Computed values

We ran DFT (r2SCAN) on MgCrF6 in R-3 and found that its lowest ω$_{opt}$(Γ) (< 0 if imaginary) is 117.4 cm^-1.
When NiSn2 in Fm-3m is calculated with DFT-PBEsol, the room-temperature resistivity is 8 μΩ cm.